Computed values

Na2SrGeCl6 in R3, no. 146 by GGA-PBEsol → formation energy -1.74 eV per atom
ScLuO3 in P-6m2 by r²SCAN+D3(BJ) → formation energy -3.65 eV per atom
HgBiP in P3m1, no. 156 by r²SCAN → formation energy 0.15 eV per atom
Ba2TiPtO6 in Fm-3m, no. 225 by DFT-LDA → formation energy -2.71 eV per atom
CaPt3P in P4mm, no. 99 by vdW-DF2 → formation energy -0.87 eV per atom
HfW3Se7Te in P3m1, no. 156 by DFT-LDA (remark: doubtful: it includes the strain energy of another functional's geometry) → formation energy -0.61 eV per atom
CuAgCdSiSe2Te2 in P1, no. 1 by MACE-MPA-0 (machine-learned potential) → formation energy -0.29 eV per atom
NbW4TiC6 in P-6m2 by AM05 → formation energy -0.21 eV per atom
ZrNiZnAl in P-6m2, no. 187 by HSE (remark: doubtful: it includes the strain energy of another functional's geometry) → formation energy -0.49 eV per atom
Ru2AuAl3 in P4/mmm, no. 123 by WC → formation energy -0.63 eV per atom
BeZn5Te6 in P3m1, no. 156 by r²SCAN → formation energy -0.53 eV per atom
Ti2CuAl in Amm2, no. 38 by HSE → formation energy -0.18 eV per atom
Hf4C2SbTe in P-6m2, no. 187 by r²SCAN → formation energy -0.91 eV per atom
KAgH2 in C2/m, no. 12 by vdW-DF-cx → formation energy -0.10 eV per atom
TiWS2Se2 in Cm, no. 8 by HSE (remark: doubtful: it includes the strain energy of another functional's geometry) → formation energy -0.91 eV per atom
BiSbAlS4I in Cm, no. 8 by r²SCAN+D3(BJ) → formation energy -0.75 eV per atom